Simulation summary

1. cubic ZrC: DFT-PBE (remark: without LO-TO splitting) maximum zone-center phonon frequency (no LO-TO splitting) 420 1/cm [lab value: zone-centre TO phonon = 13 THz (zone-centre optical mode, TO and LO not distinguished)]
2. HfWS₄ [Cmmm], at 1 gigapascals: DFT-PBEsol electronic density of states near the Fermi level (within about 0.2 eV) 0.700 states/eV per atom
3. Sc₂InAl₃Mg₃O₁₂ [Cm]: LAK calculated smallest direct gap 4.702 eV
4. tetragonal double perovskite Sr2CdWO6 [I4/m]: DFT-r2SCAN average volume per atom 13.6 Å³/atom
5. cubic CsPbBr₃: DFT-HSE06 calculated smallest direct gap 2.408 eV
6. NbWS3Se [P3m1]: PBE+D3(BJ) elastic tensor component C33 71.08 GPa, elastic tensor component C44 13.76 GPa, VRH Poisson's ratio 0.245
7. ordered PtS₀.₅Se₁.₅ [Pm], 42% unlike-species pairs, Pm ordering: r2SCAN+D3(BJ) density ρ 8.904 g cm⁻³, average nearest-neighbour interatomic distance 2.455 angstrom
8. AgInSn₂ [P-6m2], under uniaxial strain of -1% in the [11-20] direction: DFT-r2SCAN average volume per atom 26.1 Å³/atom